Computed values

KLiTiSe3 (space group C2/c, #15) / r2SCAN+rVV10 / energy above hull (E_hull) 17 meV/atom / cohesive energy of the solid 4.00 eV per atom / volumetric mass density 3.68 g/cm3
SrCu2In2 (space group C2/m, #12) / r2SCAN / minimum Cu–Cu interatomic distance 2.56 Å / first-neighbor distance r(Cu–In) 2.64 Å / first-neighbor distance r(Sr–Cu) 3.09 Å
Cs2MnCl5 (space group I4mm, #107) / r2SCAN+U+rVV10 / magnetization M 0.50 Bohr magnetons per atom
AgAu6Ga2 (space group Amm2, #38) / r2SCAN / occupation n_4d per Ag atom 9.8 / occupied Ag 4d band centre relative to EF -4.59 eV / occupation n_5d per Au atom 9.7 / occupied Au 5d band centre relative to EF -4.59 eV / occupation n_4s per Ga atom 1.4 / occupied Ga 4s band centre relative to EF -6.35 eV
La2FeGa6 (space group Fm-3m, #225) / r2SCAN / reflectance at 450 nm 59 % / reflectance at 550 nm 57 % / reflectance at 633 nm 58 % / reflectance at 650 nm 58 %
CaYZnAl (space group P4mm, #99) / r2SCAN / stiffness matrix element C11 73.3 GPa / stiffness matrix element C12 32.8 GPa / stiffness matrix element C13 39.0 GPa / stiffness matrix element C33 74.8 GPa / stiffness matrix element C44 47.8 GPa / stiffness matrix element C66 52.7 GPa
BaVOF4 (space group Fdd2, #43) / r2SCAN+U / spin splitting between the valence band edges 2.56 eV / fully spin-polarised energy range at the bottom of the conduction band 0.77 eV
TeSeF (space group P-1, #2) / r2SCAN+rVV10 / real part ε1 of the complex permittivity for 633 nm light 5.9 / Im(ε) at 633 nm 7.1
Ba4As2O (space group I4mm, #107) / r2SCAN+rVV10 / electron effective mass 0.30 m_e
GdI (space group R-3m) / r2SCAN+rVV10 / N(EF) 0.20 per eV per atom
ordered Zr0.5Ti0.5Si (space group Pmn2_1, #31) / r2SCAN / ΔEf -0.87 eV per atom
SrRhAl9 (space group P6_3/mmc, #194) / r2SCAN / ε2^inter(0.5 eV) 53 / ε2^inter(0.75 eV) 49 / ε2^inter(1 eV) 50 / ε2^inter(1.25 eV) 53 / ε2^inter(1.5 eV) 40 / ε2^inter(2 eV) 33